According to r2SCAN ΔSCF on r2SCAN+rVV10 geometries, an I atom (bonded to 3 Cu of the surface; one of 3 alike) of reacted SbI3 (split into Sb (on Cu) and 3 × I (on Cu)) on clean Cu(111) (θ = 1.14 nm⁻²) (remark: its lab check passed, but had no case like this; other products may be lower) has a core-level I 3d5/2 binding energy (from the Fermi level, calibrated to one measured line) of 619.35 eV.